Calculated properties

Task: estimate the PBE0-D3(BJ)//ωB97X-D3(BJ) result for the gas-phase dissociative electron attachment e⁻ + Nb(NtBu)Br3 → NbBr3⁻ + NtBu (remark: not checked against measurements; the double hybrid and the other functionals disagree).
Answer: thermodynamic energy threshold E_thr at 0 K 3.22 eV

Task: estimate the ωB97M-V/SMD//B3LYP-D4 result for the first transition state in the aqueous cleavage of the Si-H bond of Si(OH)-H on an edge of a ten-atom cage cut from silicon and capped with H, as on a (100) face (a cluster model of silicon) by OH⁻ (3 further explicit waters, etchant at 1 mol/L, associative path; at this point: Si-O forms).
Answer: Si–H(leaving group) Wiberg bond index 0.83, q_IAO(central Si) 0.76 e, IAO charge on the leaving H -0.22 e and Si-O Wiberg bond order (forming bond) 0.15